{"formula": "Si dangling bond back-bonded to two C and one O near the SiO2/3C-SiC(001) interface", "case": "0.8 Å into the 3C-SiC from interface 1, total charge 0, reaction: Si• + HF → Si-F + H", "xc": "r2SCAN", "remark": "one path at one site in one model; the released atom ends up bonded, not free; not checked against measurements", "IS energy referenced to the separated reactants, neutral dangling bond and gas-phase HF [eV]": -0.34, "apparent activation energy relative to the separated neutral dangling bond and gas-phase HF [eV]": 1.17}
{"formula": "SiO2 on Si0.5Ge0.5(001) with the in-plane lattice parameter of the Si0.5Ge0.5 fixed to that of Si", "case": "Si dangling bond (backed by two Si and one Ge, a model of the Pb1 centre) near the interface, 1.0 Å into the Si0.5Ge0.5 from interface 1, total charge 0, reaction: Si• + HF → Si-F + H", "xc": "RPBE", "remark": "one path at one site in one model; the released atom ends up bonded, not free; not checked against measurements", "IS energy referenced to the separated reactants, neutral dangling bond and gas-phase HF [eV]": 0.12, "energy of the reaction-path end point relative to the neutral dangling bond and HF at infinite separation [eV]": 0.47}
{"formula": "Si_db (back-bonded to two Si and one O) in the vicinity of the interface of HfO2/SiO2 on a Si(001) substrate (model no. 2)", "case": "0.5 Å into the Si from interface 1, the upper (001) face of Si against SiO2, total charge 0, reaction: Si• + HF → Si-F + H", "xc": "RPBE", "remark": "one path at one site in one model; the released atom ends up bonded, not free; the reactants have a lower arrangement; not checked against measurements", "IS energy referenced to the separated reactants, neutral dangling bond and gas-phase HF [eV]": -0.07}
{"formula": "In DB (neighbors: 2 As, 1 O) near the HfO2/InAs(001) interface (In-terminated InAs)", "case": "0.3 Å into the InAs from interface 1, the upper cation-terminated (001) face of InAs against HfO2, total charge 0, reaction: among the atoms of In• + HF, a step that breaks As-In and F-H and forms As-H", "xc": "r2SCAN+rVV10", "remark": "one path at one site in one model; not checked against measurements", "IS energy referenced to the separated reactants, neutral dangling bond and gas-phase HF [eV]": -0.37, "energy of the reaction-path end point relative to the neutral dangling bond and HF at infinite separation [eV]": -0.75}
{"formula": "Ge3≡Ge• dangling bond near the HfO2/Ge(001) interface", "case": "0.7 Å into the Ge from interface 2, the lower (001) face of Ge against HfO2, total charge 0, reaction: Ge• + HF → Ge-F + H", "xc": "r2SCAN+rVV10", "remark": "one path at one site in one model; the released atom ends up bonded, not free; not checked against measurements", "IS energy referenced to the separated reactants, neutral dangling bond and gas-phase HF [eV]": -0.96, "apparent activation energy relative to the separated neutral dangling bond and gas-phase HF [eV]": -0.90}